First-principles data

monoclinic FeCoNi (space group P2/m), (001) facet, 6.1 Å thick film by PBE -> density of states N(E) averaged over approximately E$_{F}$ ± 0.2 eV 0.968 states/eV per atom, spin polarization near the Fermi level -69.17 %, highest spin magnetic moment among all atomic sites 2.788 μ_B
cubic PtNiSi (space group F$\bar{4}$3m), (110) facet, 7.8 Å thick film by PBE -> density of states N(E) averaged over approximately E$_{F}$ ± 0.2 eV 0.545 states/eV per atom
trigonal GeSe$_{2}$ (space group P$\bar{3}$m1), 2D slab, 3 monolayers by RPBE+SOC -> density of states N(E) averaged over approximately E$_{F}$ ± 0.2 eV 0.245 states/eV per atom
S-phase MgCuAl$_{2}$, (001) facet, 10.6 Å thick film by LDA -> density of states N(E) averaged over approximately E$_{F}$ ± 0.2 eV 0.466 states/eV per atom